First-principles data

formula & system & method & remark & energy of molecular adsorption, with negative values meaning bound [eV] \\
\hline
clean W(110) & tricarbonyl(cycloheptatriene)molybdenum adsorbed on a full inhibitor layer of bis(dimethylamino)dimethylsilane (bound by SiMe2(NMe2)2 → SiC4H12N* + C2H6N*; 1.3 per nm²), 1.48 nm² cell & r2SCAN+rVV10 & not checked against measurements; it binds more strongly between the inhibitors & -0.62 \\
amorphous SiO2 with 4.1 OH per nm² & tetraisopropoxohafnium adsorbed on a full inhibitor layer of bis(dimethylamino)dimethylsilane (bound by SiMe2(NMe2)2 + H* → SiC4H12N* + C2H7N; 2.1 per nm²), 1.45 nm² cell & HSE06-D3(BJ)//r2SCAN+rVV10 & not checked against measurements; one patch of a glass that a learned potential made; the slab has a lower form & -1.01 \\
clean Ru(0001) & RuO4 adsorbed on a full inhibitor layer of aniline (bound by aniline → C6H6N* + ½ H2; 1.9 per nm²), less one molecule per cell,, 1.57 nm² cell & rev-vdW-DF2//r2SCAN+rVV10 & not checked against measurements & -4.11 \\
bare TiN(100) slab & HfCl4 adsorbed on a full inhibitor layer of trimethoxy(propyl)silane (bound by Si(nPr)(OMe)3 → SiC5H13O2* + CH3O*; 1.7 per nm²), 1.78 nm² cell & r2SCAN+rVV10 & not checked against measurements; its electronic state is in doubt & -0.55 \\
a-HfO$_2$ with a surface OH coverage of 6.7 per nm² & Mo(C6H6)2 adsorbed, 1.19 nm² cell & r2SCAN+rVV10 & not checked against measurements; a structure isn't fully relaxed; one patch of a glass that a learned potential made & -1.17 \\
a-TiO$_2$ with a surface OH coverage of 4.1 per nm² & HfCl4 adsorbed on a full inhibitor layer of aniline (bound by aniline + OH* → C6H6N* + H2O; 2.7 per nm²), less one molecule per cell,, 1.46 nm² cell & rev-vdW-DF2//r2SCAN+rVV10 & not checked against measurements; one patch of a glass that a learned potential made & -2.06 \\
a-Si$_3$N$_4$ with 4.3 NH$_2$/nm² and 4.3 NH/nm² & HfCl4 adsorbed on a full inhibitor layer of 1,2-ethanedithiol (bound by ethanedithiol + NH2* → C2H5S2* + NH3; 3.4 per nm²), less one molecule per cell,, 1.16 nm² cell & ωB97M-V//r2SCAN+rVV10 & not checked against measurements; one patch of a glass that a learned potential made; the reference layer relaxed to a lower form; the slab has a lower form & -1.48 \\
a-Al$_2$O$_3$ with a surface OH coverage of 7.2 per nm² & chlorotrimethylsilane adsorbed, 1.11 nm² cell & ωB97M-V//r2SCAN+rVV10 & not checked against measurements; one patch of a glass that a learned potential made; the slab has a lower form & -0.75 \\
clean Mo(110) & tetrakis(dimethylamido)titanium adsorbed, 1.12 nm² cell & rev-vdW-DF2//r2SCAN+rVV10 & this method missed its lab check on desorption & -3.10 \\
bare Cu(111) & MoO2Cl2 adsorbed on a full inhibitor layer of pyridine (bound by pyridine → C5H4N* + ½ H2; 4.7 per nm²), less one molecule per cell,, 1.48 nm² cell & r2SCAN+rVV10 & not checked against measurements; the inhibitors move aside, over an unknown barrier & -1.65 \\